Formula; System; Functional; Remark; O K-edge XAS peak cross-section (1st of 5 peaks) [Mb]; O K-edge absorption cross section at the 2nd of 5 peaks [Mb]; σ_abs at the 3rd of 5 O K-edge peaks [Mb]; Maximum cross-section of the 4th of 5 peaks in the O K-edge absorption spectrum [Mb]; Maximum cross-section of the 5th of 5 peaks in the O K-edge absorption spectrum [Mb]
amorphous InGaZnO₄ with a low mass density of 5.24 g cm⁻³; O atom (neighbours Ga at 1.81 Å (which has 4 O), Zn at 2.01 Å (4 O), In at 2.08 Å (5 O)), quenched sample no. 8, free of defects, convolved with a 1 eV broadening function, energies calibrated on the observed peak of ZnO; r2SCAN with half a core hole; "not checked against measurements; a learned potential made the glass"; 1.05; 0.90; 0.90; 0.64; 0.48